Computed values

a shorted capacitor of polar (Pca21) Hf0.5Zr0.5O2 (111) between Ir(111) electrodes, 6 cation planes thick, ordered alloy, fcc Ir strained to fit the film, abrupt single-domain model, polarization counted from cubic fluorite, polarized from bottom to top, with one O vacancy just above cation plane 5 from the bottom (by its place in the cubic fluorite), on a site that is fourfold in the bulk, one per 45 Å², neutral cell; PBEsol with a finer k-mesh on r²SCAN+rVV10 geometries (remark: not checked against measurements); uncorrected energy cost of creating a vacancy, taking O₂ at 0 K as the reference state 5.32 eV
a shorted capacitor of polar (Pca21) ZrO2 (111) between Ru(0001) electrodes, 6 cation planes thick, hcp Ru strained to fit the film, abrupt single-domain model, polarization counted from cubic fluorite, polarized from bottom to top, with one O vacancy just above cation plane 4 from the bottom (by its place in the cubic fluorite), on a site that is threefold in the bulk, one per 46 Å², neutral cell; PBEsol with a finer k-mesh on r²SCAN+rVV10 geometries (remark: not checked against measurements; an energy is sensitive to spin); uncorrected energy cost of creating a vacancy, taking O₂ at 0 K as the reference state 5.89 eV
a shorted capacitor of polar (Pca21) HfO2 (111) between Ru(0001) electrodes, 6 cation planes thick, hcp Ru strained to fit the film, abrupt single-domain model, polarization counted from cubic fluorite, polarized from bottom to top, with one O vacancy just above cation plane 1 from the bottom (by its place in the cubic fluorite), on a site that is fourfold in the bulk, one per 45 Å², neutral cell; r²SCAN+rVV10 (remark: not checked against measurements; includes a local reversal of the film's polarization); uncorrected energy cost of creating a vacancy, taking O₂ at 0 K as the reference state 5.12 eV
a shorted capacitor of wurtzite AlN (0001) between RuAl(110) electrodes, 8 cation planes thick, CsCl-type RuAl strained to fit the film, abrupt single-domain model, polarized from bottom to top, with one N vacancy in the outermost layer at the top interface, one per 83 Å², neutral cell; r²SCAN+rVV10 (remark: not checked against measurements; the electrode is strained by up to 6.2%; an electrode reconstructed); uncorrected energy cost of creating a vacancy, taking N₂ at 0 K as the reference state 3.11 eV; Bader electron transfer from the defect to the bottom electrode atoms 0.11; number of electrons accepted from the defect by the atoms of the top electrode itself, from Bader charge analysis 1.06